Computed values

DFT-r2SCAN run on monoclinic AcBeNpN3 (P21/m, #11) finished: minimum beryllium–nitrogen bond distance d_min = 1.68 Å, minimum neptunium–nitrogen bond distance d_min = 2.28 Å, minimum actinium–nitrogen bond distance d_min = 2.67 Å
r²SCAN+rVV10 run on hexagonal Y2AgAuSe4 (P-6m2, #187) finished: minimum gold–selenium bond distance d_min = 2.39 Å, minimum silver–selenium bond distance d_min = 2.45 Å, minimum yttrium–selenium bond distance d_min = 2.84 Å